Computed values

We ran rev-vdW-DF2 on PtRh$_{2}$Sc$_{3}$ in P4/mmm (remark: doubtful) and found that its density of states N(E) averaged over approximately E$_{F}$ ± 0.2 eV is 0.479 states/eV per atom. When MgPt6Pd in Fm-3m is calculated with rSCAN (remark: doubtful), the density of states N(E) averaged over approximately E$_{F}$ ± 0.2 eV is 0.980 states/eV per atom. We ran DFT-HSE06 on ZnPtAgSc in F-43m (same cell size and shape as ScRhPtZn) and found that its density of states N(E) averaged over approximately E$_{F}$ ± 0.2 eV is 0.374 states/eV per atom and its mean Fermi velocity ⟨v$_{F}$⟩ is 8.211 10⁵ m/s. When rock-salt cadmium selenide ((001)-plane biaxial strain: +2%) is calculated with DFT-PBEsol, the density of states N(E) averaged over approximately E$_{F}$ ± 0.2 eV is 0.295 states/eV per atom, the mean Fermi velocity ⟨v$_{F}$⟩ is 4.092 10⁵ m/s, the Drude plasma energy ħω_p averaged over directions is 2.115 eV, the ab-plane unscreened plasma frequency is 2.034 eV, the c-axis unscreened plasma energy is 2.267 eV and the mean ρ$_{0}$ × λ over crystal directions is 44.76 10⁻¹⁶ Ω m².